| formula | symmetry | system | theory | remark | E_f [eV atom⁻¹] |
|---|---|---|---|---|---|
| Mn2Co2Pt2AlGa | P-4m2 | 1 + 1 superlattice | DFT (r2SCAN) | doubtful: it includes the strain energy of another functional's geometry | -0.6 |